Computed values

With DFT (PBEsol), we obtain for Ba2Cu2PSbF2 (P4mm, tetragonal) (lattice fixed to that of Ba2Cu2AsSbF2) a calculated E_g of 0.00 eV.
With hybrid DFT (HSE06), we obtain for Al5N2P2Sb (R3m, rhombohedral) a calculated E_g of 0.00 eV.
Calculations on Sn7Ge5 (Cm) with DFT (r2SCAN) yield a calculated E_g of 0.00 eV.
With HSE06+D3(BJ), we obtain for HfV2SnS8 (P2/m) (remark: doubtful: the cell isn't fully relaxed) a calculated E_g of 0.00 eV.
With r²SCAN50, we obtain for ordered In0.5Ga0.5BAs2 (P1, triclinic) a calculated E_g of 2.98 eV.
Calculations on FeCoGa (P3m1, trigonal) (lattice fixed to that of FeCoAl) with TASK yield a calculated E_g of 0.00 eV.
With RS-DDH, we obtain for CsAlSe2 (C2/c) a calculated E_g of 4.49 eV.
With revTPSS, we obtain for ZrPdGa (P63/mmc, hexagonal) a calculated E_g of 0.00 eV.
With DFT (r2SCAN), we obtain for Ti3VC2P2 (P-3m1, trigonal) (+1.2% uniaxial deformation along [0001]) a calculated E_g of 0.00 eV.
Calculations on CuHg2GaSe3S (Cm, monoclinic) with DFT-LDA yield a calculated E_g of 0.00 eV.
With HSE03+SOC, we obtain for Sc3HfZn4 (P4/mmm, tetragonal) a calculated E_g of 0.00 eV.
Calculations on W2IrPtNi2 (P4mm) with hybrid DFT (HSE06) yield a calculated E_g of 0.00 eV.